Simulation summary

Calculations on a surface Rh atom (bonded to 9 Rh, and to Co of the adsorbate; level with the adsorbate-free surface's top heavy atom; one of 3 alike) beside the adsorbed product of the step Co(C5H5)(CO)* → Co(C5H5)* + CO* (earlier: CoCp(CO)2 dissociates at its bond to CO) on pristine Rh(111) (adsorbed at an areal density of 1.01/nm²) with r2SCAN+rVV10 (remark: may be in another magnetic state; the product may have lower forms) yield a smallest bonded Rh–Rh distance of 2.61 Å, a d_max(Rh–Rh) of 2.76 Å and a length of the Rh-Co bond to the adsorbed species of 2.42 Å.